When Pt3Pd2Zn4 (0001) in P-3m1, no. 164 (8.0 Å thick) is calculated with BLYP (remark: doubtful), the work function is 4.52 eV. When the (11-20) surface of FeCo5Pd2 in P3m1 (3.8 Å film) is calculated with HSE12 (remark: doubtful: the cells may be in different spin or electronic states, so their differences needn't come from the stated change), the density of states within about 0.2 eV of the Fermi level is 0.106 states/eV per atom, the spin polarisation near the Fermi level is 76.03 % and the largest spin moment on one atom is 3.408 μB. When BeCu2Cl4 in I-42m, no. 121 is calculated with r²SCAN, the elastic constant C33 is 52.81 GPa, the elastic constant C44 is 18.22 GPa, the Poisson's ratio (Hill average) is 0.339, the longitudinal speed of sound in a polycrystal is 3.838 km/s, the transverse speed of sound in a polycrystal is 1.895 km/s and the elastic Debye temperature is 233.4 K. We ran HSE06 on a (100) slab of LaRhPdSbAs (about 9 Å thick, orientation given in the ordered crystal's axes, with copper in place of the outermost rhodium) and found that its theoretical band gap is 0.00 eV. When a sheet of Ga4Se3S in Pmc21 (1 layer) is calculated with PET-OMat-S+D3(BJ) (machine-learned potential), the cleavage energy is 0.29 J/m2. When the neutral point defect V_B in LaRh2PtB in P4/mmm, no. 123 (relative to the pure elements, supercell of 30 atoms) is calculated with PET-OMAD-S (machine-learned potential), the defect formation energy is 0.47 eV. We ran GGA-PBEsol on a neutral Sn interstitial in K2SnSe3 in P-1 (36-atom cell, from the pure elements) and found that its defect formation energy is 0.70 eV. When SrPtPoO6 (11-20) in P312, no. 149 (10.8 Å thick) is calculated with GGA-PBEsol (remark: doubtful: the cell isn't fully relaxed), the surface energy is 1.27 J/m2. We ran LDA on L12 TaRh3 in Pm-3m, no. 221 and found that its density of states within about 0.4 eV of the Fermi level is 0.635 states/eV per atom. When the point defect Na_Ga (site 1 of 2) in GaSe in P-6m2, no. 187 (1 of 16 replaced) is calculated with r2SCAN+D3(BJ), the lattice constant a is 3.801 Å, the lattice constant c is 15.57 Å, the mean distance from the doped site to its 4 nearest neighbours is 2.931 Å and the change in volume per atom is -0.721 %. When Be substituting for Si in β-MoSi2 in P6222 (1 in 18) is calculated with HSE06, the theoretical widest gap near the Fermi level is 0.384 eV and the theoretical gap between filled and empty levels is 0.000 eV. We ran HSE06 on the neutral point defect V_Mg in Mg2GeSi2O8 in C2/m, no. 12 (26-atom supercell) and found that its mean outward shift of the defect site's first shell of neighbours is 0.135 Å and its largest shift of a host atom is 0.307 Å. We ran r²SCAN on Ti2Al3Pt3 in Pmmn, no. 59 and found that its volume is 15.3 Å³/atom. We ran r²SCAN on Ca3AgGa3Sn2 (10-10) in P-62m, no. 189 (18.8 Å thick) and found that its mean distance to the nearest neighbour is 2.887 Å, its distance between the film's outermost nuclei is 17.60 Å and its shortest distance between two atoms is 2.782 Å. When YbNiGa (001) in Pnma, no. 62 (3.7 Å thick) is calculated with r²SCAN, the work function is 2.68 eV. We ran HSE06 on the point defect Hg_Cu in CuCNS in P6_3mc, no. 186 (1 of 8 replaced) and found that its theoretical gap between filled and empty levels is 0.000 eV.